Dy4 Ge4 In1 Ni2 [C2/m] was studied in r²SCAN, where its free-carrier plasma energy without interband screening equals 2.55 eV, its minimum unscreened plasma energy over polarizations equals 2.15 eV, its lowest plasmon energy equals 15.31 eV, its solar absorptivity of the opaque material equals 49 %, its VLT (10 nm film) equals 23 % and its spectral width of the hyperbolic regime equals 0.00 eV.

KHo(SO4)2·H2O [P21/c] was studied in r²SCAN, where its heat of formation equals -2.04 eV/atom.